Calculated properties

With PET-MAD-S 1.6 (machine-learned potential), we obtain for tungsten molybdenum nitride (W2MoN3) (space group P-6m2, hexagonal) a ΔEf of -0.28 eV/atom. With DFT (r2SCAN), we obtain for lanthanum yttrium oxide (La2YO3) (space group P-3m1, trigonal) a ΔEf of -3.14 eV/atom. With SCAN+rVV10, we obtain for GeBiSbSe4 (space group Pm, monoclinic) (remark: doubtful: it includes the strain energy of another functional's geometry) a ΔEf of -0.23 eV/atom. Calculations on beryllium mercury zinc sulfide (Be2HgZnS4) (space group Cm, monoclinic) with DFT-PBEsol yield a ΔEf of -0.71 eV/atom.